## elementary step cyclo[C(CHCH3)CH(O)CHCHCH]* → cyclo[C(CHCH2)CH(O)CHCHCH]* + H* on the Rh(100) surface
non-spin-polarized r2SCAN+rVV10//rev-vdW-DF2 results
remark: the same calculation in rev-vdW-DF2 missed its lab check; these minima needn't be the lowest
forward energy barrier measured from the nearest reactant-side minimum along the reaction path: 0.029 eV
reverse barrier height measured from the first local minimum past the saddle point: 0.650 eV